a 4-atom Mn cluster on Cu(111), unreacted with the surface / r²SCAN+rVV10 (remark: this method missed its lab check) / energy of the heaped or upright form less the flat-lying form 1.05 eV
a 3-atom Ru cluster on α-cristobalite SiO2(101) with 4.9 Si-CH3 per nm², unreacted with the surface / PBEsol (remark: the same calculation in r2SCAN+rVV10 missed its lab check; rests on an intact structure that is metastable against reacting with the surface; the flat form isn't level) / energy of the heaped or upright form less the flat-lying form -1.05 eV
a 5-atom Au cluster on bare TiN(111), ending in Ti, unreacted with the surface / PBEsol (remark: the same calculation in r2SCAN+rVV10 missed its lab check; includes a change of the slab's own moment; the slab's magnetism may be an artefact) / energy of the heaped or upright form less the flat-lying form 1.23 eV
clean MgO(100) surface with an adsorbed Sn_6 cluster, no chemical reaction with the support / r²SCAN+rVV10 (remark: this method missed its lab check; the flat form isn't level) / energy of the heaped or upright form less the flat-lying form -0.86 eV
cluster of 2 Ir atoms on Pt(111), no chemical reaction with the support / PBEsol (remark: the same calculation in r2SCAN+rVV10 missed its lab check) / energy of the heaped or upright form less the flat-lying form 2.12 eV
cluster of 6 Rh atoms on Ir(111), no chemical reaction with the support / r²SCAN+rVV10 (remark: this method missed its lab check; a larger cell may hold a lower, longer shape; the program warned about an electronic state) / energy of the heaped or upright form less the flat-lying form 1.26 eV
clean AlN(10-10) surface with an adsorbed Ta_3 cluster, no chemical reaction with the support / PBEsol (remark: the same calculation in r2SCAN+rVV10 missed its lab check; the flat form isn't level) / energy of the heaped or upright form less the flat-lying form 1.83 eV
clean GaN(10-10) surface with an adsorbed Sb_5 cluster, no chemical reaction with the support / rev-vdW-DF2 (remark: the same calculation in r2SCAN+rVV10 missed its lab check; a larger cell may hold a lower, longer shape) / energy of the heaped or upright form less the flat-lying form 1.14 eV
adsorbed tantalum cluster of 3 atoms on clean α-Al2O3(0001), no chemical reaction with the support / rev-vdW-DF2 (remark: the same calculation in r2SCAN+rVV10 missed its lab check) / energy of the heaped or upright form less the flat-lying form 2.66 eV
Ni_4 on 2D hexagonal BN (monolayer), no chemical reaction with the support / PBEsol (remark: the same calculation in r2SCAN+rVV10 missed its lab check) / energy of the heaped or upright form less the flat-lying form -1.49 eV
Zn_6 cluster on monolayer WSe2, no chemical reaction with the support / HSE06+D3(BJ)//r²SCAN+rVV10 (remark: the same calculation in r2SCAN+rVV10 missed its lab check; a larger cell may hold a lower, longer shape) / energy of the heaped or upright form less the flat-lying form 0.37 eV
Cu_2 on H-terminated Ge(100)-(2×1), one H per dimer atom, no chemical reaction with the support / r²SCAN+rVV10 (remark: this method missed its lab check; rests on an intact structure that is metastable against reacting with the surface) / energy of the heaped or upright form less the flat-lying form 0.64 eV
Sn_4 cluster on Si(111):H with each top-layer Si atom bonded to one H, no chemical reaction with the support / r²SCAN+rVV10 (remark: this method missed its lab check; rests on an intact structure that is metastable against reacting with the surface; the flat form isn't level) / energy of the heaped or upright form less the flat-lying form 0.22 eV
Cu_6 cluster on monolayer WS2, no chemical reaction with the support / r²SCAN+rVV10 (remark: this method missed its lab check; the flat form isn't level) / energy of the heaped or upright form less the flat-lying form -0.25 eV
3-atom Rh cluster on a free-standing MoS2 monolayer with 1/16 of the top-layer S atoms removed, no chemical reaction with the support / PBEsol (remark: the same calculation in r2SCAN+rVV10 missed its lab check) / energy of the heaped or upright form less the flat-lying form 2.25 eV
cluster of 4 Ag atoms on Ti(0001), no chemical reaction with the support / RPBE (remark: the same calculation in r2SCAN+rVV10 missed its lab check; a larger cell may hold a lower, longer shape; the slab's magnetism may be an artefact) / energy of the heaped or upright form less the flat-lying form 1.01 eV
clean GaAs(110) surface with an adsorbed Cu_5 cluster, no chemical reaction with the support / PBEsol (remark: the same calculation in r2SCAN+rVV10 missed its lab check; may include a change of the surface itself; an atom lies within the surface; the flat form isn't level) / energy of the heaped or upright form less the flat-lying form -0.35 eV
cluster of 5 W atoms on Ta(110), no chemical reaction with the support / r²SCAN+rVV10 (remark: this method missed its lab check) / energy of the heaped or upright form less the flat-lying form 1.45 eV
a 4-atom Bi cluster on Ru(0001), with a quarter layer of O in hcp hollows (2×2), unreacted with the surface / PBEsol (remark: the same calculation in r2SCAN+rVV10 missed its lab check; a larger cell may hold a lower, longer shape) / energy of the heaped or upright form less the flat-lying form 1.89 eV
a 2-atom Au cluster on bare monoclinic HfO2(-111), unreacted with the surface / PBEsol (remark: the same calculation in r2SCAN+rVV10 missed its lab check) / energy of the heaped or upright form less the flat-lying form 0.57 eV
4-atom rhodium cluster supported on monolayer SnS2 in the 1T phase, no chemical reaction with the support / r²SCAN+rVV10 (remark: this method missed its lab check; rests on an intact structure that is metastable against reacting with the surface; the flat form isn't level) / energy of the heaped or upright form less the flat-lying form 1.33 eV
Ru_6/m-ZrO2(-111) (clean surface), no chemical reaction with the support / r²SCAN+rVV10 (remark: this method missed its lab check; the program warned about an electronic state; the flat form isn't level) / energy of the heaped or upright form less the flat-lying form -1.58 eV
2-atom cobalt cluster supported on monolayer HfS2 in the 1T phase, no chemical reaction with the support / PBEsol (remark: the same calculation in r2SCAN+rVV10 missed its lab check; rests on an intact structure that is metastable against reacting with the surface) / energy of the heaped or upright form less the flat-lying form 2.07 eV
cluster of 4 W atoms on W(110), no chemical reaction with the support / RPBE (remark: the same calculation in r2SCAN+rVV10 missed its lab check) / energy of the heaped or upright form less the flat-lying form 2.25 eV